Simulation summary

Lu₂MgO₄(100) [No. 227] by DFT-r2SCAN (remark: may be polar) => surface energy σ 1.78 J m-2
TlHfO(AsO4) [P41], (101) surface by DFT-r2SCAN => surface energy σ 0.82 J m-2
RuCuAl₂(001) [No. 123] by DFT-r2SCAN => surface energy σ 1.74 J m-2
Sr5Ca2Mg4O5N4 [R3m], (0001) surface by DFT-r2SCAN => surface energy σ 1.03 J m-2
Sc₂NiGe₆(061) [No. 65], non-spin-polarized by DFT-r2SCAN => surface energy σ 1.14 J m-2
Bi₂In₄S₉(100) [No. 11] by r2SCAN+rVV10 => surface energy σ 0.49 J m-2
MgAl₆SiAs₈(111) [No. 111] by DFT-r2SCAN (remark: may be polar) => surface energy σ 0.94 J m-2
Cs₆Pb₅InBr₁₈(110) [No. 1] by r2SCAN+rVV10 (remark: perhaps lowered by a distortion) => surface energy σ 0.25 J m-2